Simulation summary

1. alpha-quartz silicon dioxide, $\mathrm{F_{i}}$ defect, overall spin moment 0 μB when the defect charge is +1, 1 μB when it is 0, metastable arrangement when it is 0: HISS + one-dimensional multiphonon theory with HSE06 coupling (remark: the same atoms are lower as another defect; a lower electronic state was found; such values missed their lab check badly, and real capture can be far faster) direct multiphonon hole capture cross-section at 300 K, charge state 0 7.1e-19 cm²
2. gaseous SiO, name: silicon monoxide: G0W0@ωB97X-D3(BJ)//ωB97X-D3(BJ) binding energy of occupied level 1 counted down from the HOMO, degenerate levels counted once 11.6 eV, binding energy of occupied level 2 counted down from the HOMO, degenerate levels counted once 12.1 eV, binding energy of occupied level 3 counted down from the HOMO, degenerate levels counted once 15.1 eV
3. S adsorbed on clean Ru(10-10), coverage 4.4 nm⁻², reaction S(g) → S(surface), simulation cell with a 0.92 nm² cross-section parallel to the surface: rev-vdW-DF2//r²SCAN+rVV10 (remark: r2SCAN+rVV10 missed its lab check; r2SCAN+rVV10's magnetism here may be an artefact) average reaction energy from zero to this coverage -6.04 eV
4. clean Cu(100), F atom (in FN; bonded to N) of reacted NF3 (split into FN (on Cu) and 2 × F (on Cu)), surface coverage 0.99 nm⁻²: RPBE ΔSCF on r²SCAN+rVV10 geometries (remark: its lab check passed, but had no case like this; other products may be lower) F 1s binding energy (referenced to the Fermi level, calibrated to one measured line) 683.69 eV